| crystal | case | method | remark | A_iso(¹⁷⁷Hf) [MHz] | ¹⁷⁷Hf dipolar HFC A_dip (A∥ = A_iso + 2A_dip) [MHz] |
|---|---|---|---|---|---|
| ferroelectric orthorhombic hafnia | Ta incorporated on the Hf sublattice, charge 0, spin 1/2, about C1 symmetry, nucleus: Hf with 7 O at 2.04 to 2.26 Å, 3.38 Å from the atom with the most spin | DFT-HSE06 | hardly checked against measurements for such a metal; the electron may be partly the host's own; the isotropic part lacks core polarization | 12.6 | -0.39 |